Q: What does GGA-PBEsol give for Mg4PtCu (I422, No. 97)?
A: The bulk elastic modulus is 72 GPa.

Task: estimate the r²SCAN result for Nb3C2 (P4/mbm, No. 127).
Answer: bulk elastic modulus 267 GPa

Task: estimate the PET-OMat-S (machine-learned potential) result for K2MnHgCl6 (P-1, No. 2) (remark: not the ground state).
Answer: bulk elastic modulus 16 GPa

Q: What does r²SCAN give for CrNbCN (R3m, No. 160)?
A: The bulk elastic modulus is 271 GPa.

Task: estimate the SevenNet-l3i5 (machine-learned potential) result for Zr7TiO4 (P3m1) (remark: doubtful: it relaxed to a cell whose proportions differ from the given one's by over 8%).
Answer: bulk elastic modulus 174 GPa

Q: What does PET-MAD-S 1.6 (machine-learned potential) give for In7P4As3 (Cm, No. 8)?
A: The bulk elastic modulus is 61 GPa.

Q: What does PET-MAD-S 1.6 (machine-learned potential) give for Sn4Pb3GeSe2Te6 (Pm, No. 6)?
A: The bulk elastic modulus is 25 GPa.

Task: estimate the PET-OMat-S+D3(BJ) (machine-learned potential) result for MgHfNi2Bi2 (I-42d, No. 122).
Answer: bulk elastic modulus 97 GPa

Task: estimate the PET-OMat-S (machine-learned potential) result for LaIr4Ge6 (I-42m, No. 121).
Answer: bulk elastic modulus 142 GPa

Q: What does MACE-MPA-0 (machine-learned potential) give for Sr2InReO6 (P21/c)?
A: The bulk elastic modulus is 130 GPa.

Task: estimate the GGA-PBEsol result for AgCuAl3 (P-3m1, No. 164).
Answer: bulk elastic modulus 101 GPa

Q: What does PET-OMat-S (machine-learned potential) give for Fe5CoAl6 (Cmmm, No. 65)?
A: The bulk elastic modulus is 168 GPa.

Q: What does AM05 give for cubic SrSnO3?
A: The bulk elastic modulus is 149 GPa.

Q: What does PET-MAD-S 1.6 (machine-learned potential) give for Li2AgAsS4 (I-42m, No. 121)?
A: The bulk elastic modulus is 39 GPa.

Q: What does GGA-PBEsol give for Hf2InN (R3m, No. 160)?
A: The bulk elastic modulus is 155 GPa.

Task: estimate the HSE result for Yb4H4Br3Cl (I4mm).
Answer: bulk elastic modulus 13 GPa

Task: estimate the rVV10 result for IrNiSe4 (C2/m).
Answer: bulk elastic modulus 62 GPa

Q: What does PET-OMat-S (machine-learned potential) give for YAgSe2 (P-421m)?
A: The bulk elastic modulus is 51 GPa.

Task: estimate the PET-OMat-S (machine-learned potential) result for Ti2V10Cr3Mo (Pmmm, No. 47).
Answer: bulk elastic modulus 170 GPa

Q: What does PET-OMat-S (machine-learned potential) give for Cd4HgTe5 (Cm)?
A: The bulk elastic modulus is 34 GPa.

Q: What does SevenNet-l3i5 (machine-learned potential) give for Be2Ge2P3Sb (C2, No. 5)?
A: The bulk elastic modulus is 78 GPa.

Q: What does r²SCAN give for ordered Ba0.75Ca0.25S (Cmmm, No. 65)?
A: The bulk elastic modulus is 47 GPa.

Q: What does PET-OMat-S (machine-learned potential) give for PtNi2B (Cmcm, No. 63)?
A: The bulk elastic modulus is 221 GPa.

Task: estimate the GGA-PBEsol result for CaPtH4 (Immm, No. 71).
Answer: bulk elastic modulus 50 GPa

Q: What does PET-OMat-S (machine-learned potential) give for Fe6Co6NiPd (Amm2, No. 38)?
A: The bulk elastic modulus is 174 GPa.

Q: What does PET-OMat-S (machine-learned potential) give for Ta3NbCr3 (P-6m2)?
A: The bulk elastic modulus is 219 GPa.

Q: What does HISS give for GaAl3AsP2Bi (Cm)?
A: The bulk elastic modulus is 77 GPa.

Task: estimate the r²SCAN result for Y4SnSiS2 (I-4m2, No. 119).
Answer: bulk elastic modulus 73 GPa

Q: What does r²SCAN give for Pb2Sb2O4ICl (Amm2, No. 38)?
A: The bulk elastic modulus is 41 GPa.

Task: estimate the GGA-PBEsol result for Ca3TaN3 (Cmcm).
Answer: bulk elastic modulus 87 GPa

Task: estimate the GGA-PBEsol result for SrZnRhSn2 (P4/nmm).
Answer: bulk elastic modulus 76 GPa

Task: estimate the MACE-MPA-0 (machine-learned potential) result for ZrNbIr10 (C2/m, No. 12).
Answer: bulk elastic modulus 331 GPa